DFT results

HSE run on diamond cubic silicon, Pt substitutional complexed with a H interstitial defect, net spin 1 μB at charge 0 and 0 μB at charge -1 (remark: the spin is unsure; such values missed their lab check) finished: energy released on relaxing charge state 0 from the equilibrium geometry of charge state -1 to its own = 0.15 eV, electron–phonon coupling strength (Huang–Rhys factor) in charge state 0, from the geometry of charge state -1 = 13, 1D effective phonon energy ħΩ, charge 0, 0/-1 CCD = 11 meV, energy released on relaxing charge state -1 from the equilibrium geometry of charge state 0 to its own = 0.14 eV, electron–phonon coupling strength (Huang–Rhys factor) in charge state -1, from the geometry of charge state 0 = 9.7, 1D effective phonon energy ħΩ, charge -1, 0/-1 CCD = 15 meV